formula; system; theory; remark; result
acetic acid adsorbed on hydroxylated tetragonal SrTiO3(001), SrO-ended, with 3.3 OH that bridge two Sr and 3.3 lattice OH per nm²; coverage 0.83 per nm², intact; HSE06-D3//r²SCAN+rVV10; "not checked against measurements; the real surface's reconstruction is left out; the surface is metastable, as it has a lower form; at best metastable, as a reacted form is lower in r2SCAN+rVV10; a bond of the surface opens"; binding energy to the surface (negative if bound) -1.34 eV
adsorbed HBr on Si(111):OH with every surface Si site bearing one OH; coverage 0.87 per nm², intact; r²SCAN+rVV10; "not checked against measurements; an idealized termination; at best metastable, as a reacted form is lower in r2SCAN+rVV10"; binding energy to the surface (negative if bound) -0.22 eV
BH2OC(CF3)(CHC(CF3)(O)) on Rh(100); -; rev-vdW-DF2; "this method missed its lab check; a lower, chelated state may have been missed; some starts fell apart, so it may be short-lived"; "ΔE_ads (negative for stable adsorption) -2.55 eV; formation energy relative to BH3(g), H2O(g), CH4(g), HF(g) and H2(g) 5.63 eV"
atomic N adsorbed on amorphous Si3N4 with 4.3 F and 4.3 NH per nm²; coverage 0.86 per nm²; rev-vdW-DF2//r²SCAN+rVV10; "not checked against measurements; one small patch, and a learned potential made the glass; the surface is metastable, as it has a lower form; a bond of the surface opens"; "binding energy to the surface (negative if bound) -3.21 eV; energy of adsorption from half an isolated N2 molecule 1.95 eV"
RuF5 adsorbed on the CH3CH(CH2)CH3-precovered Al-terminated RuAl(100) surface (2.8 CH3CH(CH2)CH3/nm²); 1.07 nm² cell; rev-vdW-DF2; "this method missed its lab check on clean surfaces; it may split as it lands"; "ΔE_ads (negative for stable adsorption) -8.53 eV; ΔΔE_ads vs. clean surface (positive = weaker binding) 0.39 eV"
Ru(CO)5 adsorbed on Ru(0001) precovered with 3.8 CO per nm²; 1.59 nm² cell; rev-vdW-DF2; "this method missed its lab check on clean surfaces; a ligand is bound by another atom than usual; it may split as it lands"; ΔE_ads (negative for stable adsorption) -4.25 eV
CF2 on an otherwise clean Ni(100) surface; coverage 1.04 per nm², intact; vdW-DF2; "the same calculation in r2SCAN+rVV10 missed its lab check; at best metastable, as a reacted form is lower in r2SCAN+rVV10"; binding energy to the surface (negative if bound) -2.15 eV
MoCl5 adsorbed on the clean GaN(10-10) surface; coverage 1.01 per nm², intact; ωB97M-V//r²SCAN+rVV10; "not checked against measurements; partly dissociated, with a bond stretched by over 18%; at best metastable, as a reacted form is lower in r2SCAN+rVV10"; binding energy to the surface (negative if bound) -5.10 eV